1. AlGaY3N5 in R3m, rhombohedral: HSE06 theoretical minimum direct band gap 2.536 eV